Computed values

Within r2SCAN, an In atom (neighbours O at 2.11, 2.14, 2.15, 2.20, 2.24 and 2.30 Å; nearest metal Ga at 2.96 Å; 3.69 Å from the defect) at interstitial H (charge +1; as a hydroxyl; nearest metals In at 2.7 Å, In at 2.7 Å, In at 2.8 Å, In at 2.9 Å and In at 3.0 Å) in amorphous In-Ga-O with In:Ga = 3:1 (remark: not checked against measurements; a learned potential made the glass; includes a lasting rearrangement of the glass; without the cell's charged background, about 0.2 eV higher per unit of positive charge; with the core hole its sign may differ) is found to have an In 1s BE shift (initial state only) vs. mean In BE of the defect-free film of -0.18 eV and an initial-state chemical shift of the In 1s XPS binding energy from the same atom's defect-free value of 0.18 eV.
An In atom (bonded to 5 O; 2.86 Å from the defect) at an O vacancy holding one H (charge -1; as H on metal; the missing O was bonded to 2 In and 2 Zn; nearest metals In at 1.7 Å, Zn at 1.9 Å, In at 2.1 Å, Zn at 2.4 Å and Ga at 3.4 Å) in amorphous InGaZnO4 (cooled at 3 K/ps) was studied in r2SCAN (remark: not checked against measurements; a learned potential made the glass; it may ionize in a larger cell; metals trap two of the electrons, and in HSE06 such forms are almost never as stable as charge +1; without the cell's charged background, about 0.2 eV higher per unit of positive charge; with the core hole its sign may differ), where its In 1s BE shift (initial state only) vs. mean In BE of the defect-free film equals -0.32 eV and its initial-state chemical shift of the In 1s XPS binding energy from the same atom's defect-free value equals -0.10 eV.
Within r2SCAN, an In atom (bonded to 5 O; 3.09 Å from the defect) at an O vacancy (charge +2; the missing O was bonded to 1 In, 1 Ga and 1 Zn; nearest metals Ga at 2.2 Å, In at 2.5 Å, Zn at 2.6 Å, In at 3.1 Å and Ga at 3.5 Å) in amorphous mixed oxide of indium, gallium and zinc in the atomic proportions 3:2:1 (remark: not checked against measurements; a learned potential made the glass; without the cell's charged background, about 0.2 eV higher per unit of positive charge; with the core hole its sign may differ) is found to have an In 1s BE shift (initial state only) vs. mean In BE of the defect-free film of 0.49 eV and an initial-state chemical shift of the In 1s XPS binding energy from the same atom's defect-free value of 0.06 eV.
Within r2SCAN, an In atom (with a share of the trapped electrons; neighbours O at 2.12, 2.15, 2.16, 2.22 and 2.52 Å; nearest metal Zn at 2.94 Å; 4.73 Å from the defect) at interstitial H (charge -1; as a hydroxyl; nearest metals In at 2.6 Å, In at 2.6 Å, In at 2.6 Å, Ga at 2.7 Å and Zn at 2.9 Å) in amorphous In-Ga-Zn oxide (In:Ga:Zn = 5:1:6) (remark: not checked against measurements; a learned potential made the glass; it may ionize in a larger cell; metals trap two of the electrons, and in HSE06 such forms are almost never as stable as charge +1; includes a lasting rearrangement of the glass; without the cell's charged background, about 0.2 eV higher per unit of positive charge; with the core hole its sign may differ) is found to have an In 1s BE shift (initial state only) vs. mean In BE of the defect-free film of 0.00 eV and an initial-state chemical shift of the In 1s XPS binding energy from the same atom's defect-free value of 0.00 eV.
Within r2SCAN, an In atom (bonded to 6 O; 3.60 Å from the defect) at interstitial H (charge -1; as a hydroxyl; nearest metals Zn at 2.3 Å, Zn at 2.4 Å, Zn at 2.7 Å, In at 2.7 Å and In at 3.0 Å) in amorphous In-Zn oxide (In:Zn = 2:1) (remark: not checked against measurements; a learned potential made the glass; it may ionize in a larger cell; metals trap two of the electrons, and in HSE06 such forms are almost never as stable as charge +1; without the cell's charged background, about 0.2 eV higher per unit of positive charge; with the core hole its sign may differ) is found to have an In 1s BE shift (initial state only) vs. mean In BE of the defect-free film of 0.05 eV and an initial-state chemical shift of the In 1s XPS binding energy from the same atom's defect-free value of 0.03 eV.
Within r2SCAN, an In atom (with a share of the trapped electrons; neighbours O at 2.10, 2.13, 2.25 and 2.35 Å; nearest metal Ga at 2.65 Å; 1.73 Å from the defect) at an O vacancy with one H 2.6 Å away (charge -1; as H on metal; the missing O was bonded to 1 In, 1 Ga and 2 Zn; the metals nearest to the vacant site are Ga at 1.6 Å, In at 1.7 Å, Zn at 2.2 Å, Zn at 2.3 Å and Zn at 3.6 Å) in amorphous In-Ga-Zn oxide (In:Ga:Zn = 2:1:1) (remark: not checked against measurements; a learned potential made the glass; metals trap two of the electrons, and in HSE06 such forms are almost never as stable as charge +1; without the cell's charged background, about 0.2 eV higher per unit of positive charge; with the core hole its sign may differ) is found to have an In 1s BE shift (initial state only) vs. mean In BE of the defect-free film of 0.14 eV and an initial-state chemical shift of the In 1s XPS binding energy from the same atom's defect-free value of 0.12 eV.
An In atom (bonded to 6 O; 3.30 Å from the defect) at an O vacancy holding one H (charge +1; as H on metal; the missing O was bonded to 4 In; nearest metals In at 2.3 Å, In at 2.4 Å, In at 2.5 Å, In at 2.5 Å and In at 3.0 Å) in amorphous In2O3 was studied in r2SCAN (remark: not checked against measurements; a learned potential made the glass; without the cell's charged background, about 0.2 eV higher per unit of positive charge; with the core hole its sign may differ), where its In 1s BE shift (initial state only) vs. mean In BE of the defect-free film equals 0.02 eV and its initial-state chemical shift of the In 1s XPS binding energy from the same atom's defect-free value equals -0.10 eV.
An In atom (bonded to 4 O; 4.00 Å from the defect) at interstitial H (charge -1; as H on metal; nearest metals Zn at 1.6 Å, Zn at 1.7 Å, Ga at 3.0 Å, Ga at 3.1 Å and Zn at 3.6 Å) in amorphous mixed oxide of indium, gallium and zinc in the atomic proportions 1:1:4 was studied in r2SCAN (remark: not checked against measurements; a learned potential made the glass; usually not the lowest form at this charge; without the cell's charged background, about 0.2 eV higher per unit of positive charge; with the core hole its sign may differ), where its In 1s BE shift (initial state only) vs. mean In BE of the defect-free film equals 0.14 eV and its initial-state chemical shift of the In 1s XPS binding energy from the same atom's defect-free value equals 0.09 eV.
Within r2SCAN, an In atom (neighbours O at 2.08, 2.11, 2.16, 2.25 and 2.26 Å; nearest metal Ga at 3.14 Å) in amorphous In-Ga oxide (In:Ga = 1:5) (defect-free, quenched sample 3) (remark: not checked against measurements; a learned potential made the glass) is found to have an In 1s BE shift (initial state only) vs. mean In BE of the defect-free film of 0.24 eV.
An In atom (bonded to 5 O; to 4 O without the defect; 3.63 Å from the defect) at an O vacancy (charge +2; the missing O was bonded to 2 In and 1 Zn; nearest metals In at 2.2 Å, In at 2.3 Å, Zn at 2.5 Å, Zn at 2.9 Å and Ga at 3.5 Å) in amorphous mixed oxide of indium, gallium and zinc in the atomic proportions 2:1:2 was studied in r2SCAN (remark: not checked against measurements; a learned potential made the glass; without the cell's charged background, about 0.2 eV higher per unit of positive charge; with the core hole its sign may differ), where its In 1s BE shift (initial state only) vs. mean In BE of the defect-free film equals -0.12 eV and its initial-state chemical shift of the In 1s XPS binding energy from the same atom's defect-free value equals 0.20 eV.
Within r2SCAN, an In atom (neighbours O at 2.09, 2.10, 2.16, 2.17, 2.27 and 2.60 Å; nearest metal Zn at 3.08 Å) in amorphous mixed oxide of indium, gallium and zinc in the atomic proportions 1:4:1 (pristine structure from quench run 4) (remark: not checked against measurements; a learned potential made the glass) is found to have an In 1s BE shift (initial state only) vs. mean In BE of the defect-free film of -0.11 eV.
Within r2SCAN, an In atom (bonded to 6 O; 3.49 Å from the defect) at an O vacancy holding one H (charge +1; as H on metal; the missing O was bonded to 1 In and 3 Zn; nearest metals In at 1.8 Å, Zn at 2.1 Å, Zn at 2.3 Å, Zn at 3.1 Å and Zn at 3.3 Å) in amorphous In-Zn-O with In:Zn = 1:1 (remark: not checked against measurements; a learned potential made the glass; includes a lasting rearrangement of the glass; without the cell's charged background, about 0.2 eV higher per unit of positive charge; with the core hole its sign may differ) is found to have an In 1s BE shift (initial state only) vs. mean In BE of the defect-free film of -0.33 eV and an initial-state chemical shift of the In 1s XPS binding energy from the same atom's defect-free value of 0.04 eV.
An In atom (bonded to 5 O; 3.56 Å from the defect) at an O vacancy (charge +2; the missing O was bonded to 2 In and 2 Zn; nearest metals Zn at 2.2 Å, In at 2.3 Å, In at 2.5 Å, Zn at 2.5 Å and In at 3.4 Å) in amorphous mixed oxide of indium, gallium and zinc in the atomic proportions 10:1:1 was studied in r2SCAN (remark: not checked against measurements; a learned potential made the glass; without the cell's charged background, about 0.2 eV higher per unit of positive charge; with the core hole its sign may differ), where its In 1s BE shift (initial state only) vs. mean In BE of the defect-free film equals 0.20 eV and its initial-state chemical shift of the In 1s XPS binding energy from the same atom's defect-free value equals 0.10 eV.
Within r2SCAN, an In atom (with a share of the trapped electrons; neighbours O at 2.10, 2.16, 2.21, 2.32 and 2.43 Å; nearest metal In at 2.93 Å; 2.58 Å from the defect) at interstitial H (charge -1; as a hydroxyl; nearest metals Ga at 2.5 Å, In at 2.6 Å, In at 2.6 Å, Ga at 2.6 Å and In at 3.1 Å) in amorphous mixed oxide of indium, gallium and zinc in the atomic proportions 3:1:1 (remark: not checked against measurements; a learned potential made the glass; metals trap two of the electrons, and in HSE06 such forms are almost never as stable as charge +1; without the cell's charged background, about 0.2 eV higher per unit of positive charge; with the core hole its sign may differ) is found to have an In 1s BE shift (initial state only) vs. mean In BE of the defect-free film of 0.47 eV and an initial-state chemical shift of the In 1s XPS binding energy from the same atom's defect-free value of 0.51 eV.
Within r2SCAN, an In atom (bonded to 5 O; 2.81 Å from the defect) at interstitial H (charge +1; as a hydroxyl; nearest metals Ga at 2.7 Å, In at 2.7 Å, In at 2.8 Å, In at 2.9 Å and In at 3.0 Å) in amorphous mixed oxide of indium, gallium and zinc in the atomic proportions 4:1:1 (remark: not checked against measurements; a learned potential made the glass; includes a lasting rearrangement of the glass; without the cell's charged background, about 0.2 eV higher per unit of positive charge; with the core hole its sign may differ) is found to have an In 1s BE shift (initial state only) vs. mean In BE of the defect-free film of 0.21 eV and an initial-state chemical shift of the In 1s XPS binding energy from the same atom's defect-free value of -0.22 eV.
Within r2SCAN, an In atom (neighbours O at 2.03, 2.05, 2.11 and 2.12 Å; nearest metal Zn at 3.15 Å; 2.53 Å from the defect) at interstitial H (charge +1; as a hydroxyl; nearest metals In at 2.5 Å, In at 2.7 Å, In at 2.8 Å, Zn at 2.9 Å and Zn at 3.1 Å) in amorphous mixed oxide of indium, gallium and zinc in the atomic proportions 2:1:3 (remark: not checked against measurements; a learned potential made the glass; without the cell's charged background, about 0.2 eV higher per unit of positive charge; with the core hole its sign may differ) is found to have an In 1s BE shift (initial state only) vs. mean In BE of the defect-free film of 0.59 eV and an initial-state chemical shift of the In 1s XPS binding energy from the same atom's defect-free value of 0.32 eV.
An In atom (bonded to 6 O; 2.78 Å from the defect) at interstitial H (charge +1; as a hydroxyl; nearest metals In at 2.6 Å, In at 2.8 Å, In at 2.8 Å, Ga at 3.3 Å and In at 3.6 Å) in amorphous In-Ga-O with In:Ga = 2:1 was studied in r2SCAN (remark: not checked against measurements; a learned potential made the glass; without the cell's charged background, about 0.2 eV higher per unit of positive charge; with the core hole its sign may differ), where its In 1s BE shift (initial state only) vs. mean In BE of the defect-free film equals 0.61 eV and its initial-state chemical shift of the In 1s XPS binding energy from the same atom's defect-free value equals 0.02 eV.
An In atom (bonded to 5 O and 1 H; to 6 O without the defect; 2.04 Å from the defect) at an O vacancy holding one H (charge -1; as H on metal; the missing O was bonded to 3 In and 1 Zn; nearest metals In at 2.2 Å, In at 2.2 Å, Zn at 2.3 Å, In at 2.3 Å and In at 3.1 Å) in amorphous In-Zn-O with In:Zn = 1:2 was studied in r2SCAN (remark: not checked against measurements; a learned potential made the glass; it may ionize in a larger cell; metals trap two of the electrons, and in HSE06 such forms are almost never as stable as charge +1; without the cell's charged background, about 0.2 eV higher per unit of positive charge; with the core hole its sign may differ), where its In 1s BE shift (initial state only) vs. mean In BE of the defect-free film equals 0.04 eV and its initial-state chemical shift of the In 1s XPS binding energy from the same atom's defect-free value equals 0.34 eV.
Within r2SCAN, an In atom (with a share of the trapped electrons; neighbours O at 2.07, 2.17, 2.48 and 2.62 Å; nearest metal In at 2.73 Å; 2.67 Å from the defect) at interstitial H (charge -1; as a hydroxyl; nearest metals Ga at 2.4 Å, Ga at 2.6 Å, Ga at 2.6 Å, In at 2.7 Å and In at 3.4 Å) in amorphous In-Ga-O with In:Ga = 1:1 (remark: not checked against measurements; a learned potential made the glass; metals trap two of the electrons, and in HSE06 such forms are almost never as stable as charge +1; without the cell's charged background, about 0.2 eV higher per unit of positive charge; with the core hole its sign may differ) is found to have an In 1s BE shift (initial state only) vs. mean In BE of the defect-free film of 0.33 eV and an initial-state chemical shift of the In 1s XPS binding energy from the same atom's defect-free value of 0.33 eV.
An In atom (bonded to 5 O; 3.02 Å from the defect) at an O vacancy holding two H (charge +2; as one H on metal and a hydroxyl; the missing O was bonded to 2 In and 2 Ga; nearest metals Ga at 1.9 Å, Ga at 2.4 Å, In at 2.5 Å, In at 3.0 Å and In at 3.4 Å) in amorphous mixed oxide of indium, gallium and zinc in the atomic proportions 2:3:1 was studied in r2SCAN (remark: not checked against measurements; a learned potential made the glass; without the cell's charged background, about 0.2 eV higher per unit of positive charge; with the core hole its sign may differ), where its In 1s BE shift (initial state only) vs. mean In BE of the defect-free film equals 0.54 eV and its initial-state chemical shift of the In 1s XPS binding energy from the same atom's defect-free value equals 0.42 eV.
Within r2SCAN, an In atom (bonded to 6 O; to 5 O without the defect; 3.71 Å from the defect) at an O vacancy with one H 3.4 Å away (charge -1; as H on metal; the missing O was bonded to 3 In and 1 Zn; the metals nearest to the vacant site are In at 1.7 Å, In at 2.0 Å, In at 2.4 Å, In at 2.5 Å and Zn at 3.7 Å) in amorphous In-Zn oxide (In:Zn = 5:1) (remark: not checked against measurements; a learned potential made the glass; the structure isn't a minimum in HSE06; it may ionize in a larger cell; metals trap two of the electrons, and in HSE06 such forms are almost never as stable as charge +1; without the cell's charged background, about 0.2 eV higher per unit of positive charge; with the core hole its sign may differ) is found to have an In 1s BE shift (initial state only) vs. mean In BE of the defect-free film of -0.43 eV and an initial-state chemical shift of the In 1s XPS binding energy from the same atom's defect-free value of -0.20 eV.
An In atom (bonded to 5 O; 2.58 Å from the defect) at interstitial H (charge +1; as a hydroxyl; nearest metals Ga at 2.5 Å, In at 2.6 Å, Ga at 2.6 Å, In at 2.7 Å and In at 2.9 Å) in amorphous In-Ga oxide (In:Ga = 1:2) was studied in r2SCAN (remark: not checked against measurements; a learned potential made the glass; without the cell's charged background, about 0.2 eV higher per unit of positive charge; with the core hole its sign may differ), where its In 1s BE shift (initial state only) vs. mean In BE of the defect-free film equals 0.69 eV and its initial-state chemical shift of the In 1s XPS binding energy from the same atom's defect-free value equals 0.41 eV.
An In atom (neighbours O at 2.06, 2.13, 2.16 and 2.20 Å; H at 1.85 Å; nearest metal Zn at 3.10 Å; 1.85 Å from the defect) at an O vacancy holding one H (charge -1; as H on metal; the missing O was bonded to 4 In; nearest metals In at 1.8 Å, In at 1.9 Å, In at 2.1 Å, In at 2.8 Å and Ga at 3.7 Å) in amorphous mixed oxide of indium, gallium and zinc in the atomic proportions 5:1:3 was studied in r2SCAN (remark: not checked against measurements; a learned potential made the glass; it may ionize in a larger cell; metals trap two of the electrons, and in HSE06 such forms are almost never as stable as charge +1; without the cell's charged background, about 0.2 eV higher per unit of positive charge; with the core hole its sign may differ), where its In 1s BE shift (initial state only) vs. mean In BE of the defect-free film equals 0.16 eV and its initial-state chemical shift of the In 1s XPS binding energy from the same atom's defect-free value equals -0.17 eV.